Simulation summary

## decomposition of chemisorbed or physisorbed Ti(NH3)F to surface-bound Ti(NH3) and F on N/Ti-terminated TiN(100)
r2SCAN+rVV10//rev-vdW-DF2 results
remark: the same calculation in rev-vdW-DF2 missed its lab check; the top lies below the separated reactants or products
activation barrier from the adsorbed reactant: 0.81 eV